Simulation summary

SevenNet-l3i5 (machine-learned potential) predicts that Zr2GeSiO8 (Cmmm) has a formation enthalpy of -2.6 eV/atom.
MACE-MPA-0+D3(BJ) (machine-learned potential) predicts that ScInAl2O6 (Cm) has a VRH shear modulus G of 73.01 GPa, an isotropic Young's modulus in the Voigt–Reuss–Hill (VRH) scheme of 189.7 GPa, a Poisson's ratio (Voigt–Reuss–Hill average) of 0.299, a polycrystalline longitudinal sound velocity of 7.592 km s⁻¹, an aggregate shear-wave velocity VS of 4.066 km s⁻¹ and a Debye characteristic temperature from elastic data of 596.4 K.
SevenNet-0 (machine-learned potential) gives Ge3TiO8 (P2/m, no. 10) an average volume per atom of 10 Å3/atom.
revPBE predicts that YAsGa4Al2N8 (I-4m2, no. 119) (fixed YScGa4Al2N8 cell) (remark: doubtful: so small a gap may close between the k-points) has a calculated energy band gap of 0.0 eV.
GW (G0W0@PBE) predicts that Zr2Fe2AsI (R3m, no. 160) (shear strain of +3.6% between the [1-100] and [0001] directions) has a calculated energy band gap of 0.2 eV.
PET-OMat-S (machine-learned potential) gives a sheet of PtAsF a frequency of the lowest Γ-point optical mode (negative values denote imaginary frequencies) of 157.9 cm-1.
SevenNet-l3i5 (machine-learned potential) gives Mo4CP2 (P-62m, no. 189) a frequency of the lowest Γ-point optical mode (negative values denote imaginary frequencies) of 22.03 cm-1.
PBE predicts that a sheet of BN (biaxial in-plane strain ε = +2.4%) (remark: without LO-TO splitting) has a highest optical phonon frequency at Γ of 1214 cm-1.
r2SCAN+rVV10 predicts that Pb4GeSn3 (Cm) has an average volume per atom of 36 Å3/atom.
PBEsol gives hexagonal InGaO3 (P6_3/mmc, no. 194) a calculated minimum direct band gap of 1.775 eV. As measured, InGaO3 (β-Ga2O3 type, C2/m) has a band gap of 3.3 eV (approximate).
HSE06@PBE gives Cs2AgYCl6 (Fm-3m) a calculated minimum direct band gap of 5.962 eV.
SCAN predicts that K2PdCl4 (P4/mmm, no. 123) (+1.5% equibiaxial strain in (001), other strain components zero) has an E_strain of 1.091 meV per atom and a mean in-plane stress σ∥ (positive = tensile) of 0.561 GPa.
PBE predicts that Sr2Cl2BrI (R3m) (+2.4% biaxial strain in the (0001) plane) has a directionally averaged hole effective mass (harmonic mean) of 1.642 m_0, an E_strain of 2.632 meV per atom and a mean in-plane stress σ∥ (positive = tensile) of 0.533 GPa.
HSE06 gives InGa2AlAs4 (Cm, no. 8) (uniaxially strained by +1.5% along [001]) a calculated energy band gap of 1.4 eV.
PBE+U gives EuZnBr4 (I4_1/a, no. 88) an a of 6.929 Å and a lattice constant c of 15.51 Å.
rVV10 predicts that WRe3O12 (Pmm2, no. 25) (remark: doubtful) has a density of states within about 0.4 eV of the Fermi energy of 0.342 states/eV per atom.
rev-vdW-DF2 gives ordered W0.5Mo0.5O3 (P2_1/m, no. 11) (uniaxially strained by -0.8% along [010]) an a of 3.847 Å, a lattice constant b of 3.708 Å, a lattice constant c of 14.30 Å, a crystallographic density Dx of 6.117 g cm⁻³, a mean nearest-neighbour (NN) spacing of 1.785 Å and a minimum distance from W to its nearest neighbors of 1.708 Å.
PBEsol gives Ta6GaPb (Pm-3, no. 200) a calculated energy band gap of 0.0 eV.
PBEsol gives In5AlN6 (Cm, no. 8) (at 10 GPa) an a of 12.49 Å, a lattice constant b of 3.383 Å, a lattice constant c of 8.056 Å, a crystallographic density Dx of 6.915 g cm⁻³, a mean nearest-neighbour (NN) spacing of 2.024 Å and a minimum distance from N to its nearest neighbors of 1.862 Å.
PBE gives Bi2S2Te (I4_1md, no. 109) a directionally averaged hole effective mass (harmonic mean) of 1.725 m_0.
r²SCAN gives BaSrTi2O6 (Pm, no. 6) (remark: doubtful: it includes the strain energy of another functional's geometry) a formation enthalpy of -3.5 eV/atom.
PBEsol gives ZrTa4C5 (C2/m, no. 12) (+0.8% equibiaxial strain in (001)) an average volume per atom of 11 Å3/atom.
PET-OMAD-S (machine-learned potential) predicts that TiTa3N4 (R-3m) (at 2 GPa) has an average volume per atom of 10 Å3/atom.
MACE-MPA-0 (machine-learned potential) predicts that Ge11Si (P3m1, no. 156) has an average volume per atom of 23 Å3/atom.